First-principles data

## PdIrO4 (I41md)
r²SCAN results
maximum integrated spin magnetization within an atomic sphere: 0.28 μB
mean spin splitting ⟨ΔE_s⟩ of the filled bands (topmost 1 eV): 0.070 eV
mean spin-splitting energy over the first 1 eV of the unoccupied bands: 0.047 eV
min E(other magnetic orders) − min E(altermagnetic orders): 4.5 meV per magnetic atom

## TiMo2Ge6 (C222)
r²SCAN results
mean atomic volume: 15.3 A^3/atom

## tetragonal PdAuZn₂ (#123)
r²SCAN results
nearest-neighbour Au–Zn distance: 2.69 angstrom
nearest-neighbour Pd–Zn distance: 2.69 angstrom

## tetragonal Y₂CuAg₃ (#99)
r²SCAN results
unscreened Drude ħω_p: 4.26 eV
lowest principal unscreened plasma frequency: 3.64 eV
energy of the lowest plasmon mode: 10.50 eV
total solar absorptance of an opaque surface: 48 %
luminous transmittance T_lum for a 10 nm thin film: 26 %
width of the hyperbolic region: 0.00 eV

## tetragonal Zr₂VZnN (#123)
r²SCAN results
V_zz(Zr): -12.2 ×10²¹ V/m²
η_Q(Zr): 0.48
absolute value of the nuclear quadrupole coupling constant of zirconium: 52.0 MHz
frequency of the uppermost Zr NQR line: 15.0 MHz
V_zz(V): -11.8 ×10²¹ V/m²
η_Q(V): 0.00

## LiScTl2 (P4/mmm)
r²SCAN results
average atomic basin volume of lithium from Bader analysis: 4.0 Å^3
average atomic basin volume of scandium from Bader analysis: 13.0 Å^3
average atomic basin volume of thallium from Bader analysis: 35.4 Å^3

## orthorhombic SrCu₃Ga₂ (#63)
r²SCAN results
Drude plasma energy ħΩ_p: 3.84 eV
Fermi velocity v_F (rms): 4.81 ×10⁵ m/s
product of electrical resistivity ρ and carrier mean free path λ: 18.0 ×10⁻¹⁶ Ω m²
minimum plasma energy ħω_p: 3.46 eV
largest intraband plasma frequency: 4.38 eV
resistivity–mean free path product along the best axis: 14.9 ×10⁻¹⁶ Ω m²

## monoclinic C₁₆H₁₅N (#4)
r²SCAN+rVV10 results
nearest-neighbour H–N distance: 1.01 angstrom
nearest-neighbour C–H distance: 1.08 angstrom
nearest-neighbour C–N distance: 1.36 angstrom
C–C nearest-neighbor distance: 1.38 angstrom

## rhombohedral TaNi₄Al₃ (#166)
r²SCAN results
V_zz(Ta): -9.52 ×10²¹ V/m²
η_Q(Ta): 0.00
absolute value of the nuclear quadrupole coupling constant of tantalum: 730 MHz
frequency of the uppermost Ta NQR line: 156 MHz

## orthorhombic CaFeOSe (#36)
r²SCAN results
nearest-neighbour Fe–O distance: 1.89 angstrom
nearest-neighbour Ca–O distance: 2.32 angstrom
nearest-neighbour Fe–Se distance: 2.57 angstrom

## tetragonal YNiGa₆ (#123)
r²SCAN results
formation energy from the elements: -0.42 eV per atom

## monoclinic Cs₄CuAgAs₂ (#12)
r²SCAN+rVV10 results
V_zz(Cs): -6.84 ×10²¹ V/m²
η_Q(Cs): 0.16
absolute value of the nuclear quadrupole coupling constant of cesium: 0.567 MHz
frequency of the uppermost Cs NQR line: 0.121 MHz
V_zz(Cu): -8.92 ×10²¹ V/m²
η_Q(Cu): 0.12